DFT results

| compound | symmetry | case | method | remark | result |
|---|---|---|---|---|---|
| Au2 Bi2 Ge1(100) | P-1 | 7.9 Å film | HLE17 | - | work function φ 4.81 eV |
| Al1 As7 Ga6 | Imm2 | neutral Ga vacancy defect (site 3 of 3), 28-atom cell, from the pure elements | HSE06 | doubtful: it includes the strain energy of another functional's geometry | energy of formation 4.26 eV |